Simulation summary

Calculations on orthorhombic Pt5Pd5Ca2 (No. 47) with DFT-r2SCAN yield a smallest platinum–platinum separation d_min of 2.64 angstrom, a Pd–Pt nearest-neighbor distance of 2.66 angstrom and a Ca–Pd nearest-neighbor distance of 3.05 angstrom.

With DFT-r2SCAN, we obtain for monoclinic Ru5CoTa6 (No. 12) a Ta–Ru nearest-neighbor distance of 2.63 angstrom and a Ta–Co nearest-neighbor distance of 2.65 angstrom.

With DFT-r2SCAN, we obtain for RaCa2In6O12 (P-6) an In–O nearest-neighbor distance of 2.14 angstrom, a Ca–O nearest-neighbor distance of 2.39 angstrom and a Ra–O nearest-neighbor distance of 2.75 angstrom.

With r²SCAN+rVV10, we obtain for triclinic HfAg2RbBr8 (No. 2) an Ag–Br nearest-neighbor distance of 2.58 angstrom, a Hf–Br nearest-neighbor distance of 2.59 angstrom and a Rb–Br nearest-neighbor distance of 3.39 angstrom.

Calculations on tetragonal Li2KRbS2 (No. 99) with DFT-r2SCAN yield a Li–S nearest-neighbor distance of 2.52 angstrom, a K–Li nearest-neighbor distance of 3.21 angstrom and a Rb–Li nearest-neighbor distance of 3.31 angstrom.

Calculations on monoclinic C13H11N7O3 (No. 13) with r²SCAN+rVV10 yield a H–N nearest-neighbor distance of 1.02 angstrom, a C–H nearest-neighbor distance of 1.08 angstrom, a C–O nearest-neighbor distance of 1.22 angstrom, a smallest nitrogen–nitrogen separation d_min of 1.25 angstrom, a C–N nearest-neighbor distance of 1.34 angstrom and a smallest carbon–carbon separation d_min of 1.39 angstrom.

With DFT-r2SCAN, we obtain for hexagonal Ga6Zr2Sc (No. 191) a smallest gallium–gallium separation d_min of 2.36 angstrom, a Sc–Ga nearest-neighbor distance of 3.00 angstrom and a Zr–Ga nearest-neighbor distance of 3.00 angstrom.

With DFT-r2SCAN, we obtain for Rb2ZrSiO5 (Pnma) a Si–O nearest-neighbor distance of 1.64 angstrom, a Zr–O nearest-neighbor distance of 2.08 angstrom and a Rb–O nearest-neighbor distance of 2.79 angstrom.